Simulation summary

Crystal  Symmetry  System  Theory  Net magnetic moment [μB/atom]
cubic CoFeTaTi  F-43m  -3% biaxial (001) strain at constant perpendicular cell length  LDA (VWN)  0.00
orthorhombic CCoTS  Fmm2  uniaxial [010] strain of -3%  DFT (LDA)  0.00
cubic CoRuZrHf  F-43m  -  optB88-vdW  0.23
tetragonal MnRb3O4  I-42m  at 2 GPa  LAK  0.25
hexagonal Sn2InNi9  P-6m2  -  AM05  0.28
orthorhombic FeZr4N2  Cmcm  magnetic ordering: ferromagnetic  DFT-PBEsol  0.01
rhombohedral GaCrB2O6  R-3  uniaxial [0001] strain of +2.25%  WC  0.30
Sr2FeMoSe6  Fm-3m  -  DFT-r2SCAN  0.60
monoclinic V2ZrO6  Cm  up-up-down spin configuration  DFT-r2SCAN  0.07
orthorhombic PtCoRhTa  Pmmm  uniaxial [001] strain of -0.5%  r2SCAN-L  0.21
tetragonal VCa2O4  I-42d  alternating spin-up and spin-down (001) planes  DFT-r2SCAN  0.00
cubic CoFeTiGe  F-43m  -  DFT (LDA)  0.22